Simulation summary

| Crystal | Symmetry | System | Functional | Remark | Result |
|---|---|---|---|---|---|
| orthorhombic TaNiGa | Cmcm, No. 63 | biaxially strained by -3% in the (010) plane | MACE-MPA-0 (machine-learned potential) | - | strain energy E_s 15.55 meV per atom; average of the two in-plane principal stresses (tension taken as positive) -6.129 GPa |
| monoclinic Cu2InGa4 | C2/m, No. 12 | biaxially strained by -1.5% in the (100) plane | DFT (r2SCAN) | doubtful | strain energy E_s 2.992 meV per atom |
| tetragonal Ca2AuCu4As3 | P-4m2, No. 115 | (001) biaxial strain, ε_∥ = +2.4%, ε_⊥ = 0 | DFT (PBEsol) | doubtful | strain energy E_s 10.72 meV per atom |
| TiAlB4 | P6/mmm | +3% biaxial strain in the (11-20) plane, other dimensions held | CHGNet 0.3.0 (machine-learned potential) | - | strain energy E_s 15.82 meV per atom; average of the two in-plane principal stresses (tension taken as positive) 9.477 GPa |
| Ba2NiPtRu2Ge4 | P-4m2 | +0.75% biaxial strain in the (001) plane | PET-MAD-S 1.6 (machine-learned potential) | - | strain energy E_s 0.856 meV per atom; average of the two in-plane principal stresses (tension taken as positive) 0.845 GPa |
| N-Nb2O5 | C2/m | -1.2% biaxial strain in the (001) plane | DFT (r2SCAN) | - | strain energy E_s 5.151 meV per atom; average of the two in-plane principal stresses (tension taken as positive) -4.880 GPa |
| rhombohedral LiVSe2 | R3m, No. 160 | biaxially strained by +0.75% in the (0001) plane | PET-OMAD-S (machine-learned potential) | - | strain energy E_s 0.800 meV per atom; average of the two in-plane principal stresses (tension taken as positive) 1.042 GPa |
| rhombohedral In5N2As2Sb | R3m, No. 160 | +2% [0001] uniaxial strain | DFT (PBEsol) | - | strain energy E_s 2.926 meV per atom; uniaxial stress (+ tensile, − compressive) 2.068 GPa |
| cubic MnFe11Ir4 | Pm-3m, No. 221 | (001) biaxial strain, ε_∥ = +1.6%, ε_⊥ = 0 | PET-OMat-S (machine-learned potential) | - | strain energy E_s 7.318 meV per atom; average of the two in-plane principal stresses (tension taken as positive) 5.737 GPa |
| A15 V3Co | - | +3% [110] uniaxial strain | MEAM (force field) | - | strain energy E_s 6.565 meV per atom; uniaxial stress (+ tensile, − compressive) 5.434 GPa |
| Gd2S3-type yttrium sesquioxide | - | biaxially strained by +1.6% in the (001) plane | DFT (r2SCAN) | - | strain energy E_s 5.815 meV per atom; average of the two in-plane principal stresses (tension taken as positive) 4.537 GPa |
| Ti2WSn | Cmcm | +2.25% shear strain between [010] and [001] | PET-OMat-S (machine-learned potential) | - | strain energy E_s 1.488 meV per atom; τ_shear 1.220 GPa |
| Li2CaPbCl6 | R3 | -3% uniaxial strain along [0001] | DFT (PBEsol) | - | strain energy E_s 1.794 meV per atom; uniaxial stress (+ tensile, − compressive) -0.730 GPa |
| tetradymite Bi2Te2S | - | +2.25% [1-100]/[0001] shear strain | rev-vdW-DF2 | - | strain energy E_s 0.943 meV per atom; τ_shear 0.405 GPa |
| Sn4Si3 | R3m | +2% biaxial strain in the (0001) plane, other dimensions held | PET-OMat-S (machine-learned potential) | - | strain energy E_s 7.665 meV per atom; average of the two in-plane principal stresses (tension taken as positive) 2.047 GPa |
| tetragonal CaAuGa6 | P4/mmm, No. 123 | biaxially strained by -1.5% in the (001) plane | DFT (r2SCAN) | - | strain energy E_s 0.245 meV per atom; average of the two in-plane principal stresses (tension taken as positive) 0.011 GPa |